First-principles data

SiH2Cl on the Ni-terminated (100) surface of δ-Ni2Si (axes b < a < c) bearing 2.9 PF3 species per nm², 1.05 nm² cell
functional: rev-vdW-DF2
remark: the layer rearranges into a higher form than its reference, and a lower one may exist
nearest surface Ni distance from adsorbate Si: 2.22 angstrom
nearest-neighbour distance from adsorbate Si to surface Si: 2.92 angstrom
nearest surface Ni distance from adsorbate H: 1.64 angstrom
longest silicon-hydrogen bond length in the adsorbate: 1.66 angstrom
intramolecular Si–Cl bond length of the adsorbed species: 2.07 angstrom